Simulation summary

rhombohedral Bi1 Ca2 O6 Ta1 (R-3), V_Ca× center, 30 atoms per supercell, pure elements as reference / HSE / formation energy: 7.1 eV
hexagonal As1 Ca2 Cu2 P1 (P-6m2), Cu_Ca× center, 24 atoms per supercell, pure elements as reference / GGA-PBEsol / formation energy: 3.5 eV